Simulation summary

ωB97M-V/SMD//B3LYP-D4 with no outer waters gives [Pt(C2H3N3)(OH)4(H2O)](aq) (octahedral, singlet, ligand bound by 1 ring N, protonated at ring N; ligand, in any protonation state: 1,2,4-triazole) a Pt charge in Knizia's intrinsic atomic orbital scheme of 1.71 e, an intrinsic atomic orbital charge on the 1,2,4-triazole ligand of 0.35 e, a mean IAO charge of the hydroxo ligands of -0.56 e, a net charge on the water ligand from IAO population analysis of 0.17 e and an IAO partial charge of the most positively charged hydrogen atom of 0.442 e.
ωB97M-V/SMD//B3LYP-D4 with no outer waters gives [Pt(NH3)2(OH)4](aq) (octahedral, S = 0) a Pt charge in Knizia's intrinsic atomic orbital scheme of 1.67 e, an average net charge per ammonia ligand from IAO population analysis of 0.32 e, a mean IAO charge of the hydroxo ligands of -0.58 e and an IAO partial charge of the most positively charged hydrogen atom of 0.379 e.